Calculated properties

rhombohedral LiGdO2 (R-3m) was studied in PBEsol, where its elastic constant C33 equals 206.4 GPa, its elastic constant C44 equals 0.66 GPa, its largest single-site spin moment (m_max) equals 6.855 Bohr magnetons and its Hill-averaged Poisson ratio equals 0.403.